Calculated properties

Pb (111) on a Sn-terminated CaSnO3 (010) substrate by r2SCAN+rVV10 (remark: this method failed a lab check: a work of adhesion's change between two substrates) → ideal work of separation 0.89 J/m^2, metal–substrate work of adhesion W_a (not exceeding 2σ_metal) 0.89 J/m^2, contact angle θ 23 deg
tetragonal CuAlSe2 (110) on cubic ScNiBi (110) by r2SCAN+rVV10 → ideal work of separation 1.11 J/m^2, shortest nearest-neighbour distance across the interface 2.33 Å, interface dipole 0.82 eV
hexagonal CdSe (10-10) on orthorhombic Te2SO7 (010) by r2SCAN+rVV10 → ideal work of separation 0.13 J/m^2, shortest nearest-neighbour distance across the interface 3.13 Å, interface dipole 0.20 eV
Cm AlGa3N4(010) [wurtzite (11-20)] on F-43m SiGe(110) by r2SCAN+rVV10 → ideal work of separation 2.14 J/m^2, shortest nearest-neighbour distance across the interface 1.80 Å, interface dipole -0.69 eV
tetragonal Si3Ge (112) [diamond structure (110)] on rhombohedral KLaO2 (10-14) by r2SCAN+rVV10 → ideal work of separation 0.90 J/m^2, shortest nearest-neighbour distance across the interface 1.66 Å, interface dipole 3.04 eV
Al(001) on LaScO3(100) (orthorhombic perovskite structure) by r2SCAN+rVV10 (remark: this method failed its lab check) → ideal work of separation 1.41 J/m^2, metal–substrate work of adhesion W_a (not exceeding 2σ_metal) 1.41 J/m^2, contact angle θ 80 deg
P63mc MgTe(10-10) on Aea2 Si2CN4(100) by r2SCAN+rVV10 → ideal work of separation 0.62 J/m^2, shortest nearest-neighbour distance across the interface 2.10 Å, interface dipole 1.40 eV
cubic SiGe (110) on tetragonal ZnGeAs2 (110) by r2SCAN+rVV10 → work of separation W_sep 2.30 J/m^2, smallest atom-to-atom distance between the two slabs 2.36 Å, interface dipole 0.23 eV